{"formula": "wurtzite CdO", "case": "(11-20) face, 14.5 Å thick film", "xc": "MS-PBEl", "E_vac − E_VBM [eV]": 5.50}
{"formula": "HfTiSnS6", "sg": "R3", "case": "nanosheet, 2-layer stack", "xc": "N12-SX", "remark": "doubtful: the cells may differ in a second way, such as a distortion that only some of them made, so their differences needn't come from the stated change", "E_vac − E_VBM [eV]": 7.10}
{"formula": "CdAlAsSe", "sg": "R3m", "case": "(11-20) face, 6.2 Å thick film", "xc": "LAK", "E_vac − E_VBM [eV]": 5.61}
{"formula": "ullmannite-type IrBiTe", "case": "(001) face, 9.8 Å thick film", "xc": "HSE06", "E_vac − E_VBM [eV]": 4.84}
{"formula": "Cs2Ga2As2O", "case": "thin (110)-oriented layer, around 8 Å in thickness, indices relative to the ordered structure's axes, outermost Cs exchanged for Rb", "xc": "HISS", "E_vac − E_VBM [eV]": 3.79}
{"formula": "RbK5As2", "sg": "P3m1", "case": "(11-20) face, 8.7 Å thick film", "xc": "r2SCAN", "E_vac − E_VBM [eV]": 2.14}
{"formula": "CaAg2S2", "sg": "P-3m1", "case": "(11-20) surface, 4.1 Å film", "xc": "LDA+SOC", "E_vac − E_VBM [eV]": 4.85}
{"formula": "SrBeSbH", "sg": "P3m1", "case": "(11-20) surface, 16.8 Å film", "xc": "r2SCAN+D3(BJ)-ATM", "E_vac − E_VBM [eV]": 4.36}